{"compound": "scheelite-type strontium chromate(VI)", "method": "MACE-MPA-0 (machine-learned potential)", "elastic stiffness coefficient c44 [GPa]": 32.25, "polycrystalline Poisson's ratio ν (Hill average)": 0.311, "isotropic aggregate VP [km s⁻¹]": 5.137, "S-wave velocity of the polycrystalline material [km s⁻¹]": 2.689, "Debye temperature from elastic constants [K]": 368.0}
{"compound": "NbAu2Ag", "space_group": "P4/mmm", "method": "PET-OMat-S (machine-learned potential)", "elastic stiffness coefficient c44 [GPa]": 44.68, "polycrystalline Poisson's ratio ν (Hill average)": 0.362, "isotropic aggregate VP [km s⁻¹]": 3.686, "S-wave velocity of the polycrystalline material [km s⁻¹]": 1.712, "Debye temperature from elastic constants [K]": 219.8}